Simulation summary

| crystal | system | theory | remark | result |
|---|---|---|---|---|
| Ru(0001), with a quarter layer of O in hcp hollows (2×2) | band of the symmetric Ru-F stretch of F bonded to two Ru (one mode per cell) at the reacting site after the step WF6 → WF5* + F*, 1.0 nm² cell | r2SCAN+rVV10 | not checked against measurements; the product may have lower forms | IR band intensity per simulation cell (electric field along the surface normal) 4.4 km/mol |
| W(110)-(2×1)-O with O in threefold hollows at half-monolayer coverage | band of the W-O stretch of O bonded to Hf and three W (the 2nd highest in wavenumber of 3 such; one mode per cell) at the reacting site after the step HfCl4 → HfCl3* + Cl*, 1.1 nm² cell | DFT (PBEsol) | not checked against measurements; the product may have lower forms | IR band intensity per simulation cell (electric field along the surface normal) 1.0 km/mol |
| hydroxylated α-cristobalite SiO2(101) (single silanols, 4.9 OH/nm²) | band of the bend of CH bonded to two C and Hf (mixed with the C-C stretch of CH bonded to two C and Hf; the 3rd highest in wavenumber of 5 such; 8 modes per cell) at the reacting site after the step O-Hf(C5H5)2Cl* + H2O → O-Hf(C5H5)2(OH)* + HCl (earlier: HfCp2Cl2 binds at O-H and loses Cl as HCl), 1.6 nm² cell | DFT (PBEsol) | not checked against measurements; another conformer than in r2SCAN+rVV10; the product may have lower forms | IR band intensity per simulation cell (electric field along the surface normal) 44 km/mol |
| H-passivated diamond(111) with a single H on each top-layer C | band of the torsion of CH3 bonded to N (the higher in wavenumber of 2 such; 3 modes per cell) at the reacting site after the step C-H* + Hf(NMe2)4 → C-Hf(NMe2)3* + HNMe2, 0.9 nm² cell | r2SCAN+rVV10 | not checked against measurements; the product may have lower forms | IR band intensity per simulation cell (electric field along the surface normal) 6.6 km/mol |
| hydroxylated α-Al2O3(1-102), with 4.1 terminal OH and 4.1 bridging OH per nm² | band of the O-H stretch of OH bonded to Al and Hf (the lower in wavenumber of 2 such; one mode per cell) at the reacting site after the step O-H* + HfCl4 → O-HfCl3* + HCl, 1.2 nm² cell | DFT (PBEsol) | not checked against measurements; the product may have lower forms; rough, from few k-points | infrared intensity per cell, sum of the two in-plane polarizations 120 km/mol |
| clean Si(001)-(2×1) surface | band of the antisymmetric N-H stretch of NH2 bonded to Ge (one mode per cell) at the reacting site after the step NH3(g) → NH2* + H* (at neighbouring atoms of two dimers in one row (bare Ge and bare Ge)), 2.4 nm² cell | DFT (PBEsol) | not checked against measurements; the product may have lower forms; rough, from few k-points | infrared intensity per cell, sum of the two in-plane polarizations 49 km/mol |
| β-Si3N4(0001) with 6.0 NH2 and 6.0 NH per nm² | band of the antisymmetric N-H stretch of weakly hydrogen-bonded NH2 bonded to Si (3 modes per cell) at the reacting site before the step N-H* + RuCp2 → N-Ru(C5H5)* + CpH, 1.5 nm² cell | HSE06-D3(BJ) | not checked against measurements | IR band intensity per simulation cell (electric field along the surface normal) 16 km/mol |
| clean Cu(111) surface | band of the symmetric Ru-O stretch of O bonded to three Cu and Ru (mixed with the antisymmetric Cu-O stretch of O bonded to three Cu and Ru; one mode per cell) at the reacting site after the step RuO4 → RuO3* + O*, 0.9 nm² cell | r2SCAN+rVV10 | not checked against measurements; the product may have lower forms | IR band intensity per simulation cell (electric field along the surface normal) 1.5 km/mol |
| bare Al(111) | band of the symmetric Mo-O stretch of O bonded to Al and Mo (one mode per cell) at the reacting site after the step MoO2Cl2 → MoO2Cl* + Cl*, 1.1 nm² cell | DFT (PBEsol) | not checked against measurements; the product may have lower forms | IR band intensity per simulation cell (electric field along the surface normal) 8.0 km/mol |
| clean Mo(110) surface | band of the C-C stretch of CH bonded to two C and Mo (mixed with the bend of CH bonded to two C and Mo; bend of CH bonded to two C and two Mo; the 2nd highest in wavenumber of 3 such; 2 modes per cell) at the reacting site after the step aniline → NHPh* + H* (aniline dissociates at a bond to H), 1.1 nm² cell | r2SCAN+rVV10 | not checked against measurements; the product may have lower forms | IR band intensity per simulation cell (electric field along the surface normal) 0.0 km/mol |
| bare m-ZrO2(-111) | band of the rock of CH3 bonded to N (mixed with the antisymmetric N-C stretch of CH3 bonded to N; the 2nd highest in wavenumber of 3 such; 3 modes per cell) at the reacting site after the step SiMe3(NMe2) → SiMe3* + NMe2*, 1.3 nm² cell | rev-vdW-DF2 | not checked against measurements; the product may have lower forms | IR band intensity per simulation cell (electric field along the surface normal) 4.5 km/mol |
| amorphous InGaZnO4 with a surface OH density of 6.9 nm⁻² | band of the antisymmetric deformation of CH3 bonded to C (2 modes per cell) at the reacting site after the step O-H* + ZnEt2 → O-ZnEt* + C2H6, 1.2 nm² cell | DFT (PBEsol) | not checked against measurements; one small patch, and a learned potential made the glass; the product may have lower forms; rough, from few k-points | infrared intensity per cell, sum of the two in-plane polarizations 7.9 km/mol |
| Si0.5Ge0.5(001)-2×1 (clean) | band of the Si-Si stretch of SiH3 bonded to Si (mixed with the motion of the slab's own bonds; one mode per cell) at the reacting site after the step Si2H6(g) → Si2H5* + H* (at the two atoms of one dimer (bare Si and bare Si)), 2.5 nm² cell | rev-vdW-DF2 | not checked against measurements; the product may have lower forms | IR band intensity per simulation cell (electric field along the surface normal) 0.0 km/mol |
| bare Ir(111) | band of the symmetric N-C stretch of CH3 bonded to N (4 modes per cell) at the reacting site after the step Hf(NMe2)4 → Hf(NMe2)3* + NMe2*, 1.0 nm² cell | DFT (PBEsol) | not checked against measurements; the product may have lower forms | IR band intensity per simulation cell (electric field along the surface normal) 40 km/mol |
| adsorbate-free TiN(100) | band of the Ti-N stretch of N bonded to Mo and five Ti (one mode per cell) at the reacting site after the step MoO2Cl2 → MoO2Cl* + Cl*, 1.2 nm² cell | r2SCAN+rVV10 | not checked against measurements; the product may have lower forms | IR band intensity per simulation cell (electric field along the surface normal) 0.0 km/mol |
| hydroxylated m-HfO2(001) (7.6 μ-OH per nm²) | band of the antisymmetric Hf-O stretch of OH bonded to two Hf (4 modes per cell) at the reacting site after the step O-H* + MoO2Cl2 → O-MoO2Cl* + HCl, 1.1 nm² cell | r2SCAN+rVV10 | not checked against measurements; the product may have lower forms; less sure, as it couples to atoms that were held | IR band intensity per simulation cell (electric field along the surface normal) 19 km/mol |
| pristine hexagonal La2O3(0001) | band of the La-O stretch of O bonded to Hf and two La (mixed with the Hf-Cl stretch of Cl bonded to Hf; one mode per cell) at the reacting site after the step HfCl4 → HfCl3* + Cl*, 1.2 nm² cell | DFT (PBEsol) | not checked against measurements; other bonds also changed, which the equation doesn't show; the product may have lower forms; less sure, as it couples to atoms that were held; rough, from few k-points | infrared intensity per cell, sum of the two in-plane polarizations 50 km/mol |